First-principles data

According to ensemble Monte Carlo (on r²SCAN's valleys corrected by HSE06), Zn3Be2S5 (P2_1) has a drift velocity of electrons at 100 kV/cm of 1.18 10⁷ cm/s.